AgTi2 in I4/mmm, tetragonal, platinum substitutional on titanium, 1-in-18 replacement
functional: WC
remark: doubtful: it includes the strain energy of another functional's geometry
substitution energy: -0.93 eV